EAM (force field) gives L12 PdAu3 a cell volume per atom of 16 Å^3/atom.
MACE-MPA-0 (machine-learned potential) gives W4FeCoB4 (space group No. 12) a cell volume per atom of 10 Å^3/atom.